Calculated properties

CuGa2AsTe2 (space group I-4m2) by DFT-r2SCAN → largest principal value of the r2SCAN BTE lattice thermal conductivity tensor at 300 K 15.33 W m-1 K-1